Task: estimate the PBE+U result for rhombohedral Eu2Fe15Ga2B3 [R-3m, rhombohedral].
Answer: lattice parameter along the a axis 8.833 Å and unit-cell parameter c 12.58 Å

Task: estimate the PBE+D3(BJ) result for InGaSeTe [P-3m1] (+1% biaxial strain in the (0001) plane).
Answer: lattice parameter along the a axis 4.085 Å, unit-cell parameter c 16.58 Å, density 5.419 g/cc, mean distance to the closest neighbouring atom 2.647 Å, distance from indium to the closest atom in its first coordination shell 2.625 Å and longest In–X distance (X = first-shell neighbor) 2.810 Å

Task: estimate the PBEsol result for monoclinic Ge2SnSiO8 [Pm, monoclinic].
Answer: lattice parameter along the a axis 4.447 Å, b-axis lattice constant 2.925 Å, unit-cell parameter c 8.963 Å, density 5.983 g/cc, mean distance to the closest neighbouring atom 1.870 Å and conventional-cell β 90.62 degrees

Q: What does PBE give for Ga2AlNAs2 [P3m1]?
A: The lattice parameter along the a axis is 3.804 Å, the unit-cell parameter c is 9.300 Å, the density is 4.705 g/cc, the mean distance to the closest neighbouring atom is 2.207 Å, the distance from arsenic to the closest atom in its first coordination shell is 2.399 Å and the longest As–X distance (X = first-shell neighbor) is 2.477 Å.